First-principles data

Formula	Space group	Method	Result
CaMg5Sn6	C2/m	DFT (r2SCAN)	zz component of the Ca electric-field-gradient tensor in its principal axis system -1.09 ×10²¹ V/m²; η_Q(Ca) 0.13; Ca quadrupolar coupling constant C_Q (absolute value) 1.07 MHz; highest Ca NQR frequency 0.230 MHz
LiMgScF6	P42nm	hybrid DFT (HSE06)	calculated band gap E_g 9.17 eV